Simulation summary

Compound  Symmetry  Case  Theory  Ionisation energy [eV]
trigonal CsMgTlCl6  P312  (11-20) surface plane, 9.9 Å slab  GGA-PBEsol  7.02